Computed values

Compound & Space group & Theory & Remark & Bandgap difference (lowest direct − fundamental, DD-r2SCANH) [eV] \\
\hline
CdLu$_2$S$_4$ & No. 227 & DD-r2SCANH with spin-orbit coupling & - & 0.00 \\
ZnCaSi$_2$As$_4$ & No. 82 & DD-r2SCANH with spin-orbit coupling & - & 0.00 \\
Mg$_4$Te$_3$Se & No. 31 & DD-r2SCANH with spin-orbit coupling & - & 0.00 \\
Ag$_2$SrSiSe$_4$ & No. 23 & DD-r2SCANH with spin-orbit coupling & - & 0.35 \\
In$_2$BaF$_8$ & No. 12 & DD-r2SCANH with spin-orbit coupling & - & 0.00 \\
SmNbO4 & C2/c & DD-r2SCANH & 4f levels left out & 0.16 \\
CdMgSi$_2$P$_4$ & No. 82 & DD-r2SCANH with spin-orbit coupling & - & 0.00 \\
AlNaTe$_2$ & No. 140 & DD-r2SCANH with spin-orbit coupling & - & 0.11 \\
stannite CdCu$_2$SiTe$_4$ & No. 121 & DD-r2SCANH with spin-orbit coupling & - & 0.00 \\
orthorhombic KSCN & - & DD-r2SCANH & - & 0.05 \\
Cu2Ga2Se3S & C2 & DD-r2SCANH with spin-orbit coupling & - & 0.00 \\
In$_5$LiS$_8$ & No. 216 & DD-r2SCANH with spin-orbit coupling & - & 0.03 \\
CuSmS$_2$ & No. 14 & DD-r2SCANH & 4f levels left out & 0.00 \\
Ba$_3$Si$_4$P$_6$ & No. 11 & DD-r2SCANH with spin-orbit coupling & - & 0.00 \\
ZrCuCsS$_3$ & No. 63 & DD-r2SCANH with spin-orbit coupling & - & 0.00 \\
BiCd$_2$O$_6$As & No. 36 & DD-r2SCANH with spin-orbit coupling & - & 0.00 \\
ZnLuCsS$_3$ & No. 63 & DD-r2SCANH with spin-orbit coupling & - & 0.07 \\
Ca$_3$AsP$_2$ & No. 189 & DD-r2SCANH with spin-orbit coupling & - & 0.92 \\
Ag2MgSiTe4 & I-42m & DD-r2SCANH with spin-orbit coupling & - & 0.00 \\
W$_2$Ta$_2$O$_{11}$ & No. 166 & DD-r2SCANH with spin-orbit coupling & - & 0.00 \\
ZrAgKS$_3$ & No. 63 & DD-r2SCANH with spin-orbit coupling & - & 0.00 \\
Sr2ZnGe2O7 & P-421m & DD-r2SCANH with spin-orbit coupling & - & 0.00 \\
Cu$_2$SrGeS$_4$ & No. 121 & DD-r2SCANH with spin-orbit coupling & - & 0.00 \\
CaGa2Te4 & Cccm & DD-r2SCANH with spin-orbit coupling & - & 0.27 \\